Computed values

Ti5Pt3 in Cmmm, No. 65, neutral vacancy on the Pt sublattice (next to 4 Pt and 8 Ti), 32-atom supercell
functional: PBEsol
D(E) averaged from about 0.4 eV below to about 0.4 eV above EF: 1.353 states/eV per atom

La2ScZn3Ga4 in C222, No. 21
functional: vdW-DF3-opt2
D(E) averaged from about 0.4 eV below to about 0.4 eV above EF: 0.469 states/eV per atom

TaWS2Te2 in P3m1, No. 156, substitutional As impurity at the Te site (site 2 of 4), on 1 of 12 sublattice sites
functional: OFR2
remark: doubtful: the average over energy may be far from the value at the Fermi level itself, and can even change the other way
D(E) averaged from about 0.4 eV below to about 0.4 eV above EF: 0.513 states/eV per atom

Pd2Se3 in R-3c, No. 167, substitutional S impurity at the Se site, on 1 of 24 sublattice sites
functional: PBEsol
D(E) averaged from about 0.4 eV below to about 0.4 eV above EF: 0.518 states/eV per atom